Crystal	Symmetry	Theory	Remark	Excess enthalpy over a mechanical mixture of Fm-3m MgSe and Fm-3m MgS [meV/atom]
Mg2SeS	No. 123	HSE06	doubtful: it includes the strain energy of another functional's geometry	22.15